Computed values

Compound & System & Functional & Remark & Result \\
\hline
Si$_{3}$N$_{4}$ in non-crystalline form & reaction Si-N + HCl → Si-Cl + H-N of one molecule with one Si-N bond, at one 1.66 Å bond selected for low product energy, attacked Si coordinated by 4 N, leaving N by 3 Si, Si–N–Si angles of 113° and 121° to the breaking bond & PBE0-D3(BJ) on r²SCAN+rVV10 geometries & a learned potential made the glass & computed E$_{g}$(Γ) before the molecule arrives 5.17 eV \\
Si$_{40}$C$_{44}$H$_{60}$ model of a-SiC:H at 42 at% H & reaction Si-Si + HCl → Si-Cl + H-Si of one molecule with one Si-Si bond, breaking one 2.28 Å bond picked to give a low-energy transition state, where the target Si bonds to 2 C and 2 Si and the outgoing Si to 3 C and 1 Si, making angles of 103°, 112° and 117° with the bond being broken & PBE0-D3(BJ) on r²SCAN+rVV10 geometries & the glass is a bond-switching model & computed E$_{g}$(Γ) before the molecule arrives 4.35 eV; computed Γ–Γ gap of the periodic cell at the reactant-complex geometry 4.30 eV; computed gamma-point energy gap of the simulation cell at the TS geometry 4.39 eV; computed cell bandgap at the Γ point after the reaction 4.41 eV \\
B/P co-doped amorphous silica (3 B and 2 P per 14 Si, Si$_{28}$B$_{6}$P$_{4}$O$_{75}$ supercell) & reaction Si-O + H2 → Si-H + H-O of one molecule with one Si-O bond, single 1.6 Å bond picked for low TS energy, attacked Si 4-fold coordinated by O, leaving O 2-fold coordinated by Si, bond angle at that O 149° & PBE0-D3(BJ) on r²SCAN+rVV10 geometries & the glass is a bond-switching model; a higher saddle may lie on the way & computed gamma-point energy gap of the simulation cell at the TS geometry 7.15 eV \\
Al$_{2}$O$_{3}$ in non-crystalline form & reaction Al-O + HBr → Al-Br + H-O of one molecule with one Al-O bond, one typical bond, r = 1.74 Å, θ(Al–O–Al) = 114°/116° to it, nearest neighbors of attacked Al: 4 O, of leaving O: 3 Al & PBE0-D3(BJ) on r²SCAN+rVV10 geometries & a learned potential made the glass; the highest of 2 saddles; the attacked bond doesn't fully break; a higher saddle may lie on the way; the search may have missed a lower form & computed gamma-point energy gap of the simulation cell at the TS geometry 5.38 eV \\
amorphous carbon-doped silicon oxide (SiCOH) with a methyl/Si molar ratio of one third (represented by Si$_{30}$C$_{10}$O$_{55}$H$_{30}$) & reaction Si-CH3 + H2 → Si-H + CH4 of one molecule with one Si-CH3 bond, representative scissile bond of 1.83 Å, attacked Si center bearing 3 O and 1 C, departing C bearing 3 H and 1 Si, angled 110°, 111° and 112° from that bond & PBE0-D3(BJ) on r²SCAN+rVV10 geometries & the glass is a bond-switching model & computed E$_{g}$(Γ) before the molecule arrives 8.00 eV; computed Γ–Γ gap of the periodic cell at the reactant-complex geometry 8.06 eV; computed gamma-point energy gap of the simulation cell at the TS geometry 6.57 eV; computed cell bandgap at the Γ point after the reaction 8.05 eV \\
amorphous Hf2Si2O5N2 & reaction Si-N + HF → Si-F + H-N of one molecule with one Si-N bond, at one 1.7 Å bond picked as typical, with the attacked Si bonded to 2 O and 2 N, and the leaving N to 3 Si at angles of 122° and 123° to the bond & PBE0-D3(BJ) on r²SCAN+rVV10 geometries & a learned potential made the glass; the attacked bond doesn't fully break & computed cell bandgap at the Γ point after the reaction 4.96 eV \\
7 at.% F-doped silica glass (SiOF) modeled as Si$_{36}$F$_{8}$O$_{68}$ & reaction Si-O + HF → Si-F + H-O of one molecule with one Si-O bond, scission of a representative 1.63 Å bond, with 4 O around the attacked silicon and 2 Si subtending 130° at the leaving oxygen & r²SCAN+rVV10 & the glass is a bond-switching model & computed E$_{g}$(Γ) before the molecule arrives 6.45 eV; computed Γ–Γ gap of the periodic cell at the reactant-complex geometry 6.42 eV; computed gamma-point energy gap of the simulation cell at the TS geometry 6.42 eV; computed cell bandgap at the Γ point after the reaction 6.28 eV \\
Si$_{36}$N$_{22}$C$_{28}$H$_{54}$ model of a-SiCN:H at 39 at% H & reaction Si-N + HCl → Si-Cl + H-N of one molecule with one Si-N bond, at one 1.77 Å bond picked for a low transition state, with the attacked Si bonded to 1 H, 1 N and 2 C, and the leaving N to 1 H and 2 Si at angles of 114° and 121° to the bond & PBE0-D3(BJ) on r²SCAN+rVV10 geometries & the glass is a bond-switching model & computed E$_{g}$(Γ) before the molecule arrives 5.49 eV; computed Γ–Γ gap of the periodic cell at the reactant-complex geometry 5.54 eV; computed cell bandgap at the Γ point after the reaction 5.63 eV \\
organosilicate glass (SiCOH) in porous form (methyl:Si = 2:3, cell formula Si$_{27}$C$_{18}$O$_{45}$H$_{54}$) & reaction Si-CH3 + H2O → Si-OH + CH4 of one molecule with one Si-CH3 bond, representative scissile bond of 1.84 Å, attacked Si center bearing 3 O and 1 C, departing C bearing 3 H and 1 Si, angled 111°, 111° and 111° from that bond & PBE0-D3(BJ) on r²SCAN+rVV10 geometries & the glass is a bond-switching model & computed E$_{g}$(Γ) before the molecule arrives 7.82 eV; computed Γ–Γ gap of the periodic cell at the reactant-complex geometry 7.57 eV; computed gamma-point energy gap of the simulation cell at the TS geometry 7.25 eV; computed cell bandgap at the Γ point after the reaction 7.88 eV \\
ZrO$_{2}$ in non-crystalline form & reaction Zr-O + NH3 → Zr-NH2 + H-O of one molecule with one Zr-O bond, one typical bond, r = 2.05 Å, θ(Zr–O–Zr) = 98°/140° to it, nearest neighbors of attacked Zr: 7 O, of leaving O: 3 Zr & PBE0-D3(BJ) on r²SCAN+rVV10 geometries & a learned potential made the glass & computed E$_{g}$(Γ) before the molecule arrives 5.95 eV; computed Γ–Γ gap of the periodic cell at the reactant-complex geometry 5.71 eV \\
amorphous GeO2 & reaction Ge-O + HF → Ge-F + H-O of one molecule with one Ge-O bond, at one 1.76 Å bond picked as typical, with the attacked Ge bonded to O at 1.74, O at 1.76, O at 1.76 and O at 1.77 Å, and the leaving O to 2 Ge at an angle of 126° to the bond & PBE0-D3(BJ) on r²SCAN+rVV10 geometries & a learned potential made the glass; the attacked bond doesn't fully break & computed gamma-point energy gap of the simulation cell at the TS geometry 5.73 eV; computed cell bandgap at the Γ point after the reaction 5.66 eV \\
hydrogenated amorphous silicon, with 10% H (modelled as H12Si108) & reaction Si-Si + H2O → Si-OH + H-Si of one molecule with one Si-Si bond, at one 2.45 Å bond picked for a low transition state, with the attacked Si bonded to 1 H and 3 Si, and the leaving Si to 4 Si at angles of 109°, 119° and 122° to the bond & r²SCAN+rVV10 & a learned potential made the glass & computed E$_{g}$(Γ) before the molecule arrives 1.25 eV; computed Γ–Γ gap of the periodic cell at the reactant-complex geometry 1.24 eV; computed gamma-point energy gap of the simulation cell at the TS geometry 1.06 eV; computed cell bandgap at the Γ point after the reaction 1.25 eV \\
hydrogenated amorphous silicon nitride (SiN:H) with 20% H (modelled as Si44N62H26) & reaction Si-H + H2O → Si-OH + H2 of one molecule with one Si-H bond, at one 1.48 Å bond picked for a low product, with the attacked Si bonded to 1 H and 3 N, and the leaving H to 1 Si & PBE0-D3(BJ) on r²SCAN+rVV10 geometries & the glass is a bond-switching model & computed E$_{g}$(Γ) before the molecule arrives 5.20 eV; computed Γ–Γ gap of the periodic cell at the reactant-complex geometry 5.20 eV; computed gamma-point energy gap of the simulation cell at the TS geometry 5.20 eV; computed cell bandgap at the Γ point after the reaction 5.20 eV \\
HfO$_{2}$ in non-crystalline form & reaction Hf-O + HBr → Hf-Br + H-O of one molecule with one Hf-O bond, breaking one 2.21 Å bond, chosen for its low saddle-point energy, between an attacked Hf with 7 O ligands and a leaving O linking 3 Hf at 93° and 122° to the bond & PBE0-D3(BJ) on r²SCAN+rVV10 geometries & a learned potential made the glass; the molecule splits at another bond first; the attacked bond doesn't fully break & computed cell bandgap at the Γ point after the reaction 5.58 eV \\
amorphous Si$_{42}$C$_{10}$O$_{64}$ cell representing H-free SiOC with 9 at.% C & reaction Si-C + NH3 → Si-NH2 + H-C of one molecule with one Si-C bond, local geometry of one 2.05 Å bond selected for an energetically low transition state: target Si linked to 2 O and 2 C, outgoing C to 4 Si with back bonds at 100°, 101° and 113° to the reacting bond & PBE0-D3(BJ) on r²SCAN+rVV10 geometries & the glass is a bond-switching model & computed E$_{g}$(Γ) before the molecule arrives 6.71 eV; computed Γ–Γ gap of the periodic cell at the reactant-complex geometry 6.45 eV; computed gamma-point energy gap of the simulation cell at the TS geometry 5.59 eV; computed cell bandgap at the Γ point after the reaction 6.59 eV \\
amorphous HfAl2O5 & reaction Al-O + H2O → Al-OH + H-O of one molecule with one Al-O bond, at one 1.96 Å bond picked as typical, with the attacked Al bonded to 6 O, and the leaving O to 4 Al at angles of 92°, 102° and 166° to the bond & PBE0-D3(BJ) on r²SCAN+rVV10 geometries & a learned potential made the glass; the molecule falls apart with no barrier & computed cell bandgap at the Γ point after the reaction 6.53 eV \\